{"compound": "Ru_Co at the Σ11 (113)[11̄0] symmetric tilt grain boundary in CaF2-type CoSi₂", "system": "substituting for Co 1.3 Å from the boundary plane, one solute atom per 0.94 nm²", "method": "r2SCAN meta-GGA", "remark": "not checked against measurements", "energy of the segregated solute minus that of the solute on a substitutional site in bulk CoSi₂ [eV]": -0.79}
{"compound": "P on an interfacial Si site (coincidence interface, Si-terminated CoSi₂(111) / β-Si₃N₄(0001))", "system": "one solute atom per 0.49 nm², matched at 4:1 surface cells, rotated by 0°, Si3N4 strained by -1.2% and -1.2%", "method": "DFT (PBEsol)", "remark": "not checked against measurements; an idealized interface, with no sites tried inside the Si3N4", "segregation energy at the most stable site, relative to a substitutional site in bulk CoSi₂ (negative = favorable segregation) [eV]": 0.00}
{"compound": "Co replacing Si at the coincidence-lattice interface between Ti(0001) and Si-terminated CoSi₂(111)", "system": "one antisite atom per 0.86 nm², matched at 7:12 surface cells, rotated by 10.9°, Ti strained by -2.2% and -2.2%", "method": "r2SCAN meta-GGA", "remark": "not checked against measurements; an idealized interface, with no sites tried inside the Ti; the partner has distorted; the host has moments that may be an artifact; the interface was relaxed in a higher electronic state", "segregation energy at the most stable site, relative to a substitutional site in bulk CoSi₂ (negative = favorable segregation) [eV]": -0.27}
{"compound": "Cl substituting for Si at the coincidence interface of Si-terminated CoSi2(111) with Si-terminated 3C-SiC(111)", "system": "substituting on the most compressed Si site, one solute atom per 1.10 nm², matched at 9:13 surface cells, rotated by 13.9°, SiC strained by 1.5% and 1.5%", "method": "r2SCAN meta-GGA", "remark": "not checked against measurements; an idealized interface, with no sites tried inside the SiC", "energy of the segregated solute minus that of the solute on a substitutional site in bulk CoSi₂ [eV]": 0.38}
{"compound": "P substituting for Co at the coincidence interface of Si-terminated CoSi2(111) with N-terminated WC-type TaN(0001)", "system": "substituting on the most compressed Co site, one solute atom per 0.86 nm², matched at 7:12 surface cells, rotated by 10.9°, TaN strained by -2.2% and -2.2%", "method": "r2SCAN meta-GGA", "remark": "not checked against measurements; an idealized interface, with no sites tried inside the TaN; a lower structure may exist; the clean interface may be only metastable", "energy of the segregated solute minus that of the solute on a substitutional site in bulk CoSi₂ [eV]": 0.56}
{"compound": "Si substituting for Co at the coincidence interface of Si-terminated CoSi2(111) with bcc Ta(110)", "system": "substituting on the most compressed Co site, one antisite atom per 1.22 nm², matched at 5:8 surface cells, rotated by 24.7°, Ta strained by 0.5% and -1.5%", "method": "r2SCAN meta-GGA", "remark": "not checked against measurements; an idealized interface, with no sites tried inside the Ta", "energy of the segregated solute minus that of the solute on a substitutional site in bulk CoSi₂ [eV]": 0.92}
{"compound": "S replacing Si at the coincidence-lattice interface between Ru(0001) and Si-terminated CoSi₂(111)", "system": "substituting for Si 1.0 Å from the interface plane, one solute atom per 0.86 nm², matched at 7:13 surface cells, rotated by 5.2°, Ru strained by 2% and 2%", "method": "r2SCAN meta-GGA", "remark": "not checked against measurements; an idealized interface, with no sites tried inside the Ru", "energy of the segregated solute minus that of the solute on a substitutional site in bulk CoSi₂ [eV]": -0.33}
{"compound": "S substituting for Co at the coincidence interface of Si-terminated CoSi2(111) with N-terminated wurtzite AlN(000-1)", "system": "one solute atom per 1.10 nm², matched at 9:13 surface cells, rotated by 13.9°, AlN strained by 0.7% and 0.7%", "method": "RPBE", "remark": "not checked against measurements; an idealized interface, with no sites tried inside the AlN; the solute relaxes over 1 Å off that site", "segregation energy at the most stable site, relative to a substitutional site in bulk CoSi₂ (negative = favorable segregation) [eV]": -0.83}